Simulation summary

| crystal | system | method | remark | result |
|---|---|---|---|---|
| reconstructed hydroxylated tetragonal SrTiO₃(001), SrO-terminated, with OH bridging two Sr and lattice OH, after adsorbing 0.8 HF per nm² | 1.21 nm² slab cell | r²SCAN+rVV10 | a rebuilt layer, which a real surface needn't reach | mean Bader charge (added H bonded to 1 O) 0.64 e; mean H-O bond length (added H bonded to 1 O) 1.008 Å |
| I-covered ZrN(100) at a coverage of 4.8 I atoms/nm², starting from the clean surface | 0.84 nm² slab cell | r²SCAN+rVV10 | - | mean Bader charge (added I bonded to 1 Zr) -0.57 e; mean I-Zr bond length (added I bonded to 1 Zr) 2.786 Å |
| AlN(0001) after 1.0 HCl per nm² adsorb on a surface having three Al–NH₂ and one Al–NH₃ per four top-layer Al atoms | 1.00 nm² slab cell | r²SCAN+rVV10 | a rebuilt layer, which a real surface needn't reach; the polar slab has an unscreened field | mean Bader charge (added H bonded to 1 N) 0.38 e; mean H-N bond length (added H bonded to 1 N) 1.026 Å |
| originally bare rutile-type GeO₂(110) slab with 2.8 O nm⁻² removed and 2 Br added in place of each | 1.07 nm² slab cell | r²SCAN+rVV10 | sensitive to the slab's thickness | mean Bader charge (added Br bonded to 2 Ge) -0.39 e; mean Br-Ge bond length (added Br bonded to 2 Ge) 2.458 Å |
| originally bare rutile-type SnO₂(110) slab with 4.7 O nm⁻² removed and 2 Br added in place of each | 1.29 nm² slab cell | r²SCAN+rVV10 | sensitive to the slab's thickness | mean Bader charge (added Br bonded to 2 Sn) -0.46 e; mean Br-Sn bond length (added Br bonded to 2 Sn) 2.596 Å |
| clean p(2×2)-reconstructed Si(100) surface with asymmetric (buckled) dimers after uptake of 6.8 HBr/nm² | 1.18 nm² slab cell | r²SCAN+rVV10 | a rebuilt layer, which a real surface needn't reach | mean Bader charge (added H bonded to 1 Si) -0.66 e; mean H-Si bond length (added H bonded to 1 Si) 1.481 Å |
| Br-adsorbed Nb(110) (θ = 1.1 Br/nm², initially adsorbate-free surface) | 0.92 nm² slab cell | r²SCAN+rVV10 | - | mean Bader charge (added Br bonded to 4 Nb) -0.66 e; mean Br-Nb bond length (added Br bonded to 4 Nb) 2.869 Å |
| initially pristine MgO (100), with 11.4 O per nm² replaced by S | 1.41 nm² slab cell | r²SCAN+rVV10 | a rebuilt layer, which a real surface needn't reach; the slab may be too thin | mean Bader charge (added S bonded to 5 Mg, with at least one of those over 0.6 Å above it) -1.70 e; mean S-Mg bond length (added S bonded to 5 Mg, with at least one of those over 0.6 Å above it) 2.516 Å |
| S-covered TiN(100) at a coverage of 1.4 S atoms/nm², starting from the clean surface | 0.71 nm² slab cell | r²SCAN+rVV10 | a rebuilt layer, which a real surface needn't reach | mean Bader charge (added S bonded to 1 Ti) -0.88 e; mean S-Ti bond length (added S bonded to 1 Ti) 2.127 Å |
| initially bare Ag(111), after adsorbing 6.9 S per nm² | 0.86 nm² cell | r²SCAN+rVV10 | a rebuilt layer, which a real surface needn't reach | mean Bader charge (added S bonded to 7 Ag) -0.66 e; mean S-Ag bond length (added S bonded to 7 Ag) 2.712 Å |
| HCl/hydroxylated Y₂O₃(111) (bixbyite, 2.1 HCl per nm² adsorbed on a surface with 3.1 bridging OH per nm²) | 1.94 nm² slab cell | r²SCAN+rVV10 | a rebuilt layer, which a real surface needn't reach | mean Bader charge (added Cl bonded to 3 Y) -0.82 e; mean Cl-Y bond length (added Cl bonded to 3 Y) 2.918 Å |
| initially bare (100) surface of NbN after replacing 5.2 N per nm² with 3 Cl each | 0.78 nm² slab cell | r²SCAN+rVV10 | a rebuilt layer, which a real surface needn't reach; the slab may be too thin | mean Bader charge (added Cl bonded to 2 Nb) -0.59 e; mean Cl-Nb bond length (added Cl bonded to 2 Nb) 2.462 Å |
| GaN (101̄0) slab with every top Ga bonded to one NH₂ and every top N to one H, after swapping 6.1 NH₂/nm² for Cl | 0.99 nm² slab cell | r²SCAN+rVV10 | - | mean Bader charge (added Cl bonded to 1 Ga) -0.61 e; mean Cl-Ga bond length (added Cl bonded to 1 Ga) 2.154 Å |